Calculated properties

At the ensemble Monte Carlo (on r2SCAN's valleys corrected by HSE06) level, gamma-InSe [R3m] (bands: hse06, direction: fastest, kelvin: 300, field: 20, length: 50) shows an electron v<sub>avg</sub> from x = 0 to 50 nm under an applied field of 20 kV/cm of 1.46 10⁷ cm/s and a Monte Carlo electron mobility along the field of 1400 cm²/(V s). At the ensemble Monte Carlo (on r2SCAN's valleys corrected by HSE06) level, HgIn2Se4 [I-42m] (bands: hse06, direction: fastest, kelvin: 300, field: 20, length: 50) shows an electron v<sub>avg</sub> from x = 0 to 50 nm under an applied field of 20 kV/cm of 1.02 10⁷ cm/s and a Monte Carlo electron mobility along the field of 740 cm²/(V s).